DFT results

dolomite CaMg(CO3)2, La substituting for Ca (La_Ca); DD-RSH-CAM; trap level Et − Ev (+/0) 7.81 eV; trap depth Ec − Et (+/0) 2.42 eV; trap level Et − Ev (0/−) 7.81 eV; trap depth Ec − Et (0/−) 2.42 eV
V2O5 (C2/m), F on O's site, site 4i at 0.15 0 0.48; HSE (remark: further charges may be stable); trap level Et − Ev (+/0) 2.32 eV; trap depth Ec − Et (+/0) 0.82 eV
rhombohedral YOF (R-3m), interstitial Ta; HSE (remark: further charges may be stable); trap level Et − Ev (5+/3+) 2.47 eV; trap depth Ec − Et (5+/3+) 4.17 eV; trap level Et − Ev (3+/2+) 3.63 eV; trap depth Ec − Et (3+/2+) 3.01 eV; trap level Et − Ev (2+/+) 4.00 eV; trap depth Ec − Et (2+/+) 2.65 eV
scheelite ZrGeO4, O vacancy (V_O); DD-RSH-CAM (remark: further charges may be stable); trap level Et − Ev (2+/0) 3.87 eV; trap depth Ec − Et (2+/0) 3.10 eV
brannerite-type ZnV2O6, N substituting for O (N_O), site 4i at 0.35 0 0.89; r2SCAN with HSE06 band edges; trap level Et − Ev (3+/2+) 1.57 eV; trap depth Ec − Et (3+/2+) 2.25 eV
calcium scandium oxide CaSc2O4 (Cmcm, no. 63), N substituting for O (N_O), site 4a at 0 0 0; r2SCAN with HSE06 band edges (remark: further charges may be stable); trap level Et − Ev (0/−) 1.80 eV; trap depth Ec − Et (0/−) 2.68 eV
zinc oxide ZnO, Si substituting for Zn (Si_Zn); HSE (remark: further charges may be stable); trap level Et − Ev (2+/+) 2.40 eV; trap depth Ec − Et (2+/+) 0.13 eV; trap depth Ec − Et (+/0) 0.03 eV
Y3CuSiS7 (P63), Cr on Cu's site; HSE (remark: further charges may be stable); trap level Et − Ev (2+/+) 1.24 eV; trap depth Ec − Et (2+/+) 1.51 eV; trap level Et − Ev (+/0) 1.81 eV; trap depth Ec − Et (+/0) 0.94 eV